## Li<sub>2</sub>InPb [P6<sub>3</sub>/mmc, No. 194]
PET-OMat-S (machine-learned potential) results
frequency of the lowest Γ-point optical mode (negative values denote imaginary frequencies): -32.05 cm⁻¹

## α-WSi<sub>2</sub>, (001)-plane biaxial strain: -3.6%
DFT (PBEsol) results
remark: doubtful: differences from other cells or methods may come from unequal k-meshes, smearings or other settings
frequency of the lowest Γ-point optical mode (negative values denote imaginary frequencies): 302.6 cm⁻¹

## Ga<sub>2</sub>TeSe [P3m1, No. 156]
PBE+D3(BJ) results
frequency of the lowest Γ-point optical mode (negative values denote imaginary frequencies): 20.96 cm⁻¹

## SnSi<sub>5</sub>C<sub>6</sub> [Cm, No. 8]
GFN1-xTB (tight binding) results
frequency of the lowest Γ-point optical mode (negative values denote imaginary frequencies): 122.2 cm⁻¹

## BiTeCl [P6<sub>3</sub>mc, No. 186], under uniaxial strain of +1.5% in the [0001] direction, other dimensions fixed
MACE-MPA-0+D3(BJ) (machine-learned potential) results
frequency of the lowest Γ-point optical mode (negative values denote imaginary frequencies): 22.19 cm⁻¹

## HfTa<sub>2</sub>C<sub>3</sub> [P-3m1, No. 164]
DFT (PBE) results
frequency of the lowest Γ-point optical mode (negative values denote imaginary frequencies): 102.4 cm⁻¹

## NbP [I4<sub>1</sub>md, No. 109], (001)-plane biaxial strain: +0.75%
PET-OMat-S (machine-learned potential) results
frequency of the lowest Γ-point optical mode (negative values denote imaginary frequencies): 176.7 cm⁻¹

## Hf<sub>2</sub>S<sub>3</sub>Se, atomically thin sheet
DFT (r2SCAN) results
frequency of the lowest Γ-point optical mode (negative values denote imaginary frequencies): 55.51 cm⁻¹